| formula | space group | method | ε′(633 nm) | imaginary part of the dielectric function at 633 nm |
|---|---|---|---|---|
| Y2PdAu | P21/m | r2SCAN meta-GGA | -5.5 | 10 |
| BaAgO2 | P4/mmm | r2SCAN meta-GGA | 0.01 | 1.1 |
| NbMnFeGe | F-43m | r2SCAN meta-GGA | 4.8 | 20 |
| Ca2Ir5SnSi2 | P4/mbm | r2SCAN meta-GGA | 0.48 | 16 |